Calculated properties

## gas-phase ligand-exchange reaction RuHCl₃ + SiH₄ → RuH₂Cl₂ + SiH₃Cl
PBE0-D3(BJ)//ωB97X-D3(BJ) results
remark: not checked against measurements; a ground state's spin is unsure; spin-contaminated
activation enthalpy at 298 K (from separated reactants, singlet path): -4.5 kJ/mol

## gas-phase ligand-exchange reaction SiHCl₃ + BBr₃ → SiBrCl₃ + BHBr₂
ωB97M-V//ωB97X-D3(BJ) results
remark: not checked against measurements
activation enthalpy at 298 K (from separated reactants, singlet path): 105.0 kJ/mol

## the gas-phase protolysis TiCl4 + CH3CH2OH → Ti(CH3CH2O)Cl3 + HCl
ωB97M-V//ωB97X-D3(BJ) results
remark: this method missed its lab check on activation energies
activation enthalpy at 298 K (from separated reactants, singlet path): 13.8 kJ/mol

## the gas-phase protolysis AlH(CH3)2 + (CH3)2NNH2 → Al(CH3N(CH3)NH)(CH3)2 + H2
PBE0-D3(BJ)//ωB97X-D3(BJ) results
remark: the same calculation in ωB97M-V missed its lab check on activation energies
activation enthalpy at 298 K (from separated reactants, singlet path): -14.8 kJ/mol

## the gas-phase ligand exchange HfH3F + SiH4 → HfH4 + SiH3F
PBE0-D3(BJ)//ωB97X-D3(BJ) results
remark: not checked against measurements; the saddle lies below the separated products
activation enthalpy at 298 K (from separated reactants, singlet path): 99.9 kJ/mol

## gas-phase protolysis Sc(Me-amd)Cp2 + CH3OH → Sc(Me-amd)(CH3O)Cp + CpH, Me-amd: N,N'-dimethylacetamidinate
PBE0-D3(BJ)//ωB97X-D3(BJ) results
remark: the same calculation in ωB97M-V missed its lab check on activation energies
activation enthalpy at 298 K (from separated reactants, singlet path): 35.0 kJ/mol

## protolytic elimination of HCl from SiHClI₂ + HI to form SiHI₃ in the gas phase
r2SCAN-D4//ωB97X-D3(BJ) results
remark: the same calculation in ωB97M-V missed its lab check on activation energies
activation enthalpy at 298 K (from separated reactants, singlet path): 149.4 kJ/mol

## gas-phase ligand-exchange reaction SiHCl₃ + In(CH₃)₃ → SiCl₃CH₃ + InH(CH₃)₂
PBE0-D3(BJ)//ωB97X-D3(BJ) results
remark: not checked against measurements
activation enthalpy at 298 K (from separated reactants, singlet path): 78.8 kJ/mol

## gas-phase abstraction Rh(EtCp)(CO)2 + H → Rh(cyclo[C(CHCH3)CHCHCHCH])(CO)2 + H2
ωB97M-V//ωB97X-D3(BJ) results
remark: this method missed its lab check on activation energies
activation enthalpy at 298 K (from separated reactants, doublet path): 22.4 kJ/mol

## Ru(cymene)(tmm) + CH₃ → Ru(cyclo[C(CH(CH₂)(CH₃))CHCHC(CH₃)CHCH])(tmm) + CH₄ in the gas phase, cymene: p-cymene, tmm: trimethylenemethane
ωB97M-V//ωB97X-D3(BJ) results
remark: this method missed its lab check on activation energies
activation enthalpy at 298 K (from separated reactants, doublet path): 53.6 kJ/mol

## protolytic elimination of HCl from CrO₂Cl₂ + HI to form CrO₂ClI in the gas phase
PBE0-D3(BJ)//ωB97X-D3(BJ) results
remark: the same calculation in ωB97M-V missed its lab check on activation energies
activation enthalpy at 298 K (from separated reactants, singlet path): 63.1 kJ/mol

## protolytic elimination of CH₃CHCH₂ from Co(CH₂CHCH₂)(CO)₃ + H₂O₂ to form Co(OOH)(CO)₃ in the gas phase
PBE0-D3(BJ)//ωB97X-D3(BJ) results
remark: the same calculation in ωB97M-V missed its lab check on activation energies
activation enthalpy at 298 K (from separated reactants, triplet path): 94.7 kJ/mol